Computed values

The (100) surface of SrScAgTe3 (P21/m) (16.2 Å film) was studied in HISS+SOC, where its IP equals 5.73 eV.